Compound & Symmetry & Functional & Debye temperature Θ$_{D}$ from the average sound velocity [K] \\
\hline
MoRuIr6Co4 & P-1 & SevenNet-0 (machine-learned potential) & 258.7 \\
NiAuSnBi & P3m1, #156 & DFT (PBEsol) & 202.8 \\
SrAu$_{2}$SnSeS$_{3}$ & P1, #1 & PET-MAD-S 1.6 (machine-learned potential) & 134.9 \\
Au$_{4}$In$_{4}$Sn$_{3}$Bi & Pm, #6 & PET-MAD-S 1.6 (machine-learned potential) & 102.9 \\
SrMgZn$_{3}$O$_{5}$ & Cm, #8 & rigid-ion Morse (force field) & 498.7 \\
Pt5Sn & Cmmm & DFT (PBEsol) & 234.0 \\
NbB$_{4}$ & C2/m, #12 & r2SCAN meta-GGA & 991.3 \\
MgFeF4 & C2/c & DFT (PBEsol) & 396.0 \\
RuPt$_{5}$ & Amm2, #38 & SevenNet-0 (machine-learned potential) & 202.2 \\
Nb$_{2}$Co$_{3}$Ag & Ama2, #40 & DFT (PBEsol) & 370.1 \\
Pd$_{4}$AgO$_{8}$ & C2/m, #12 & DFT (PBEsol) & 230.2 \\
Sc$_{3}$GeS$_{2}$ & Immm, #71 & DFT (PBEsol) & 491.8 \\
Na$_{2}$NiSe$_{2}$ & Cmc2$_{1}$, #36 & r2SCAN meta-GGA & 243.1 \\
RuC$_{2}$ & Pmmn, #59 & HSE06 hybrid DFT & 717.6 \\
Hf$_{6}$Nb$_{6}$SnSi$_{3}$ & R$\bar{3}$, #148 & MACE-MPA-0 (machine-learned potential) & 333.7 \\
YNbN$_{2}$O & Pmc2$_{1}$, #26 & DFT (PBEsol) & 483.9 \\
Ca$_{6}$SiGeO$_{2}$ & Fm$\bar{3}$m, #225 & DFT-LDA & 520.0 \\
Nb3MoRu & Cmcm & DFT (PBEsol) & 418.9 \\
CrMn$_{5}$ & Amm2, #38 & MEAM (force field) & 321.6 \\
Ni$_{2}$SnSb & P$\bar{6}$m2, #187 & DFT (PBEsol) & 334.6 \\
Au$_{5}$Ga$_{2}$Pb$_{2}$ & C2/m, #12 & PET-MAD-S 1.6 (machine-learned potential) & 122.3 \\
Rh$_{5}$NiIn$_{6}$ & P2/m, #10 & DFT (PBEsol) & 312.3 \\
SrCaMg$_{4}$O$_{6}$ & C2/m, #12 & SevenNet-l3i5 (machine-learned potential) & 598.3 \\
CsPdTe & C2/m, #12 & DFT (PBEsol) & 114.0 \\